Simulation summary

| formula | symmetry | method | result |
|---|---|---|---|
| Tl₂CaMn₂Te₄ | C2/m | PBEsol+DMFT | largest lasting moment of a d shell in the paramagnet 4.759 μB; largest instantaneous moment of a d shell 4.785 μB |
| Fe2NiPd | P4/mmm | SCAN+rVV10 | net moment 1.75 μB/atom |